With LDA, we obtain for monoclinic (P21/c) Hf0.5Zr0.5O2 with Ti on 12.5% of the cation sites (clamped to the polar phase's (111) plane at 0% biaxial strain, in its own lowest orientation, one quasi-random Hf14Zr14Ti4O64 cell) (remark: not checked against measurements) a shortest cell edge in the pseudocubic setting of 4.996 Å, an intermediate pseudocubic lattice parameter of 5.096 Å and a longest pseudocubic axis of 5.316 Å. With PBEsol, we obtain for Y-doped, O-deficient tetragonal ZrO2 (P42/nmc) with Y on 12.5% of cation sites and compensating vacancies on 3.12% of O sites (epitaxial constraint: polar phase (111), biaxial strain +2%, orientation of lowest energy for this phase, 1 SQS, Zr28Y4O62) (remark: not checked against measurements; the tetragonal cell is distorted, and is tetragonal only on average) a shortest cell edge in the pseudocubic setting of 5.163 Å, an intermediate pseudocubic lattice parameter of 5.164 Å and a longest pseudocubic axis of 5.187 Å. Calculations on (La, Al)-codoped Pbcn HfO2 with 3.12% La and 3.12% Al on the cation sublattice and 1.56% compensating vacancies on the O sublattice (unstressed, disorder represented by a single Hf30LaAlO63 quasirandom cell) with r2SCAN (remark: not checked against measurements) yield a shortest cell edge in the pseudocubic setting of 4.916 Å, an intermediate pseudocubic lattice parameter of 5.213 Å and a longest pseudocubic axis of 5.701 Å. With PBEsol, we obtain for polar orthorhombic (Pca21) Hf0.5Zr0.5O2 with La on 6.25% of the cation sites and compensating vacancies on 1.56% of the O sites (clamped to the polar phase's (111) plane at -2% biaxial strain, in its own lowest orientation, one quasi-random Hf15Zr15La2O63 cell) (remark: not checked against measurements) a shortest cell edge in the pseudocubic setting of 5.038 Å, an intermediate pseudocubic lattice parameter of 5.091 Å and a longest pseudocubic axis of 5.225 Å. Calculations on tetragonal (P42/nmc) ZrO2 with Gd on 6.25% of the cation sites, Sc on 6.25% of the cation sites and compensating vacancies on 3.12% of the O sites (stress-free, one quasi-random Zr28Gd2Sc2O62 cell) with r²SCAN+rVV10 (remark: not checked against measurements) yield a shortest cell edge in the pseudocubic setting of 5.109 Å, an intermediate pseudocubic lattice parameter of 5.122 Å and a longest pseudocubic axis of 5.144 Å. Calculations on ZrO2:Be (9.38 cat%) in the monoclinic P21/c phase with compensating V_O on 4.69% of sites (unstressed, disorder represented by a single Zr29Be3O61 quasirandom cell) with LDA (remark: not checked against measurements) yield a shortest cell edge in the pseudocubic setting of 5.090 Å, an intermediate pseudocubic lattice parameter of 5.143 Å and a longest pseudocubic axis of 5.256 Å. Calculations on the P21/c monoclinic phase of HfO2 with La dopants on 6.25% of cation sites and Nb co-dopants on 6.25% (unstressed, disorder represented by a single Hf28La2Nb2O64 quasirandom cell) with LDA (remark: not checked against measurements) yield a shortest cell edge in the pseudocubic setting of 5.082 Å, an intermediate pseudocubic lattice parameter of 5.175 Å and a longest pseudocubic axis of 5.230 Å. Calculations on Si:Hf0.5Zr0.5O2 in the antipolar Pbca phase, 6.25 cation% Si (epitaxial constraint: polar phase (111), biaxial strain -2%, orientation of lowest energy for this phase, 1 SQS, Hf15Zr15Si2O64) with LDA (remark: not checked against measurements) yield a shortest cell edge in the pseudocubic setting of 4.923 Å, an intermediate pseudocubic lattice parameter of 4.978 Å and a longest pseudocubic axis of 5.132 Å. With PBEsol, we obtain for HfO2 in the polar orthorhombic Pca2_1 phase (film constrained in plane to the (101) net of the polar phase, biaxially strained by +1%, in its own energetically favored orientation) (remark: not checked against measurements) a shortest cell edge in the pseudocubic setting of 5.031 Å, an intermediate pseudocubic lattice parameter of 5.068 Å and a longest pseudocubic axis of 5.249 Å. With LDA, we obtain for polar orthorhombic (Pca21) ZrO2 with Ti on 6.25% of the cation sites (clamped to the polar phase's (111) plane at -3% biaxial strain, in its own lowest orientation, one quasi-random Zr30Ti2O64 cell) (remark: not checked against measurements) a shortest cell edge in the pseudocubic setting of 4.949 Å, an intermediate pseudocubic lattice parameter of 4.956 Å and a longest pseudocubic axis of 5.133 Å. Calculations on ZrO2:Zn (3.12 cat%) in the monoclinic P21/c phase with compensating V_O on 1.56% of sites (epitaxial constraint: polar phase (111), biaxial strain +2%, orientation of lowest energy for this phase, 1 SQS, Zr31ZnO63) with LDA (remark: not checked against measurements) yield a shortest cell edge in the pseudocubic setting of 4.930 Å, an intermediate pseudocubic lattice parameter of 5.069 Å and a longest pseudocubic axis of 5.295 Å. Calculations on Ca-doped, O-deficient tetragonal Hf0.5Zr0.5O2 (P42/nmc) with Ca on 6.25% of cation sites and compensating vacancies on 3.12% of O sites (unstressed, disorder represented by a single Hf15Zr15Ca2O62 quasirandom cell) with LDA (remark: not checked against measurements; the tetragonal cell is distorted, and is tetragonal only on average) yield a shortest cell edge in the pseudocubic setting of 5.051 Å, an intermediate pseudocubic lattice parameter of 5.056 Å and a longest pseudocubic axis of 5.090 Å.